Crystal; Symmetry; Method; Energy of formation [eV per atom]
H10 Ra4 Sr1; R-3m; r2SCAN; -0.5
Pt4 Sc5 Sn1; P4/mmm; r2SCAN; -1.2